1. Ag5Sr (F-43m): PBEsol mean density of states in a window of roughly ±0.2 eV centred on EF 0.501 states/eV per atom, Drude plasma energy ħω_p averaged over directions 4.566 eV, mean ρ0 × λ over crystal directions 17.92 10⁻¹⁶ Ω m²